First-principles data

At the DFT-r2SCAN level, orthorhombic La₅CoSi₂ (space group Pbam) shows a mean Bader charge on lanthanum atoms of 1.10 e, a mean Bader charge on cobalt atoms of -1.69 e and a mean Bader charge on silicon atoms of -1.90 e.
At the DFT-r2SCAN level, orthorhombic LaIrAl₄ (space group Pmma) shows an interband ε_2 at 0.5 eV of 11, an interband ε_2 at 0.75 eV of 21, an interband ε_2 at 1 eV of 21, an interband ε_2 at 1.25 eV of 28, an interband ε_2 at 1.5 eV of 33 and an interband ε_2 at 2 eV of 29.
At the DFT-r2SCAN level, monoclinic Ti₆Ga₅Al (space group C2/m) shows a density of states at the Fermi energy of 0.63 per eV per atom.
At the DFT-r2SCAN level, tetragonal MgHgZn₂S₄ (space group I4̄2m) shows an electron effective mass m_n* (density of states) of 0.21 m_e, a N_c at room temperature of 2.5e+18 per cm³, an E_CB2 − E_CB1 of 1.81 eV, a valence-band hole effective mass of 0.90 m_e, a hole density-of-states effective mass of 2.0 m_e and a N_V (300 K) of 7.2e+19 per cm³.
According to DFT-r2SCAN, rhombohedral Ca₄In₂Ga (space group R3̄m) has an interband ε_2 at 0.5 eV of 56, an interband ε_2 at 0.75 eV of 39, an interband ε_2 at 1 eV of 41, an interband ε_2 at 1.25 eV of 32, an interband ε_2 at 1.5 eV of 22 and an interband ε_2 at 2 eV of 13.
According to DFT-r2SCAN, rhombohedral Cu₃Zn(OH)₆Cl₂ (space group R3̄m) has an incompressibility of 74 GPa.
At the r2SCAN+U level, Mn2FeGaO6 (space group P1) shows a rigidity modulus of 72.7 GPa, a tensile modulus of 193 GPa, a lateral contraction ratio ν of 0.33, a volumetric mass density of 5.43 g cm⁻³, a bulk modulus −V(∂P/∂V) of 185 GPa and an elastic anisotropy (universal index) of 0.52.
At the r2SCAN+rVV10 level, rhombohedral K₄NaCe₃S₈ (space group R3̄m) shows a mean Bader charge on potassium atoms of 0.81 e, a mean Bader charge on sodium atoms of 0.86 e, a mean Bader charge on cerium atoms of 1.96 e and a mean Bader charge on sulfur atoms of -1.25 e.
According to r2SCAN+rVV10, Rb2BaPaSe4 (space group P2/m) has a mean Bader charge on rubidium atoms of 0.79 e, a mean Bader charge on barium atoms of 1.42 e, a mean Bader charge on protactinium atoms of 2.12 e and a mean Bader charge on selenium atoms of -1.28 e.
According to DFT-r2SCAN, hexagonal Ti₃Ni₂IrGa₃ (space group P6̄2m) has a density of states at the Fermi energy of 0.40 per eV per atom.
According to r2SCAN+U, tetragonal AgCoAsO₄ (space group I4̄) has an energy above the convex hull of 29 meV per atom and a volumetric mass density of 4.73 g cm⁻³.
At the r2SCAN shifted to the HSE06 gap level, tetragonal KNaGdNbO₅ (space group P4/nmm) shows a refractive index n (λ → ∞) of 1.88, a high-frequency dielectric constant of 3.52, a refractive index n (λ = 589 nm) of 1.91, a long-wavelength birefringence of 0.014, a 589 nm birefringence of 0.017 and a reciprocal dispersive power of 39.
According to DFT-r2SCAN, orthorhombic NbMnAs₂ (space group Pnma) has an average Bader volume of Nb of 14.3 Å3, an average Bader volume of Mn of 11.7 Å3 and an average Bader volume of As of 20.3 Å3.
At the r2SCAN+rVV10 level, orthorhombic Ba₂InZrS₅ (space group Cmc2₁) shows a number of 3p electrons per sulfur atom in filled states of 5.0 and a centre of gravity of the occupied S 3p states with respect to the Fermi energy of -4.19 eV.
According to r2SCAN+rVV10, orthorhombic CsTiS₂ (space group Ama2) has an energy separation to the next valence band of the same spin of 0.00 eV.
According to r2SCAN+rVV10, monoclinic NbVSe₅ (space group P2₁/m) has a magnetic moment per atom of 0.24 Bohr magnetons per atom.
According to DFT-r2SCAN, hexagonal Ti₃Ir₂Ge₃ (space group P6̄2m) has an optical absorption per unit volume of a small spherical particle in water between 400 and 700 nm of 9.1 μm²/μm³ and an optical absorption per unit volume of a small spherical particle in water between 700 and 1350 nm of 3.3 μm²/μm³.
According to r2SCAN+rVV10, RaAcAgTe3 (space group Cmcm) has an energy above the convex hull of 0.0 meV per atom, a crystal binding energy relative to isolated atoms of 4.24 eV/atom, a volumetric mass density of 7.09 g cm⁻³ and a formation energy with SOC of -1.528 eV/atom.
According to DFT-r2SCAN, tetragonal CrAl (space group P4/nmm) has a real dielectric function ε_1(633 nm) of 11 and an ε_2 at 633 nm of 25.
According to DFT-r2SCAN, tetragonal Sr₂PtCu₃Sb₄ (space group P4̄m2) has a closest Cu–Sb contact distance of 2.57 angstrom, a closest Pt–Sb contact distance of 2.69 angstrom and a closest Sr–Pt contact distance of 3.42 angstrom.
At the r2SCAN+rVV10 level, tetragonal Ba₂Sr₂Sb₂S (space group I4/mmm) shows a principal EFG component V_zz at the S site of 3.32 ×10²¹ V/m², an EFG asymmetry parameter η at the S site of 0.00, an absolute value of the nuclear quadrupole coupling constant of sulfur of 5.58 MHz and a position of the highest-frequency peak in the sulfur NQR spectrum of 2.79 MHz.
According to DFT-r2SCAN, monoclinic CaB₂S₃O₁₃ (space group P2₁/m) has a number of 2p electrons per boron atom in filled states of 1.1, a boron 2p band centre (filled states only, valence band top at zero) of -7.03 eV, a number of 3p electrons per sulfur atom in filled states of 1.3, a sulfur 3p band centre (filled states only, valence band top at zero) of -6.51 eV, a number of 2p electrons per oxygen atom in filled states of 4.9 and an oxygen 2p band centre (filled states only, valence band top at zero) of -3.09 eV.
According to r2SCAN+U, orthorhombic Fe₂IrO₆ (space group Pnnm) has a formation energy of -1.23 eV/atom.
According to DFT-r2SCAN, orthorhombic Hf₆MnRu₅ (space group Immm) has a volume of 16.6 Å^3/atom.
At the r2SCAN+U level, monoclinic CoMnSeO₆ (space group C2/c) shows an effective electron mass at 14° to the [101] direction of 0.53 m_e, an effective electron mass in the b direction of 1.2 m_e and an effective electron mass at 18° to the [101̄] direction of 2.9 m_e.
According to DFT-r2SCAN, orthorhombic Ca₂LaCu₂Zn₂Si₄ (space group Immm) has a real dielectric function ε_1(633 nm) of 6.4 and an ε_2 at 633 nm of 12.
According to DFT-r2SCAN, orthorhombic NpPt (space group Cmcm) has a worst-axis ρ_0λ of 19.6 ×10⁻¹⁶ Ω m².
According to r2SCAN shifted to the HSE06 gap+SOC, monoclinic BaBiBSe₄ (space group P2₁/m) has a refractive index n (λ → ∞) of 3.09, a high-frequency dielectric constant of 9.52, a refractive index n (λ = 589 nm) of 3.98, a long-wavelength birefringence of 0.090, a 589 nm birefringence of 0.381 and a photon energy hν at the 1 per micron onset of direct absorption of 1.73 eV.
According to r2SCAN+rVV10, orthorhombic CsRb₂InSb₂ (space group Ibam) has an absolute value of the nuclear quadrupole coupling constant of rubidium of 17.7 MHz, a position of the highest-frequency peak in the rubidium NQR spectrum of 9.31 MHz, a principal EFG component V_zz at the In site of 0.61 ×10²¹ V/m², an EFG asymmetry parameter η at the In site of 0.26, an absolute value of the nuclear quadrupole coupling constant of indium of 11.4 MHz and a position of the highest-frequency peak in the indium NQR spectrum of 1.89 MHz.
According to DFT-r2SCAN, orthorhombic YScCu (space group Pnma) has a computed band gap E_g of 0.00 eV.
At the DFT-r2SCAN level, monoclinic Y₆PtSe₂S₃ (space group C2/m) shows a volume of 22.8 Å^3/atom.
According to DFT-r2SCAN, orthorhombic PdTeSe (space group Pmn2₁) has a formation energy of -0.28 eV/atom.